1. TiSiC2 [P-4m2], (100) surface, 14.3 Å film: MS-PBEl (remark: doubtful: it includes the strain energy of another functional's geometry) E_surf 1.95 J/m2
2. SrPt3Si2 [P63/mmc], (10-10) surface, 3.6 Å film: r²SCAN E_surf 1.56 J/m2
3. VNiGe [Pnma, #62], (010) surface, 7.2 Å film: HSE06 (remark: doubtful: it includes the strain energy of another functional's geometry) E_surf 1.54 J/m2
4. HfTa₃WC₅ [I4mm, #107], (110) surface, 6.7 Å film: HSE12s (remark: doubtful: it includes the strain energy of another functional's geometry) E_surf 1.58 J/m2
5. Pt₃Cu₂ [P3̄m1, #164], (101̄0) surface, 9.4 Å film: GGA-PBEsol E_surf 2.28 J/m2
6. GaAl₃P₂Sb₂ [Cm, #8], (010) surface, 6.2 Å film: TM (remark: doubtful: it includes the strain energy of another functional's geometry) E_surf 0.76 J/m2
7. Sr3CaZn2 [P4mm], (110) surface, 5.4 Å film: MACE-MPA-0 (machine-learned potential) E_surf 0.39 J/m2
8. MnZrS₃ [P2₁/m, #11], (001) surface, 14.4 Å film: LDA (remark: doubtful: it includes the strain energy of another functional's geometry) E_surf 0.75 J/m2
9. WIr [P4/mmm], (110) surface, 7.8 Å film: GAM E_surf 3.90 J/m2
10. AgCdInSe₃ [Cm, #8], (010) surface, 10.7 Å film: r²SCAN E_surf 0.33 J/m2
11. Hf₆AuAs₂ [P6̄2m, #189], (101̄0) surface, 6.4 Å film: GGA-PBEsol E_surf 1.89 J/m2
12. CaCO3 [P-1], (001) surface, 18.7 Å film: LDA (remark: doubtful: it includes the strain energy of another functional's geometry) E_surf 0.59 J/m2 [experimental value: CaCO3 (R-3c): surface energy = 0.23 J/m² (single crystal, 298 K)]